## SnMo3W3Ge (R3)
HSE results
density of states within about 0.2 eV of the Fermi level: 0.407 states/eV per atom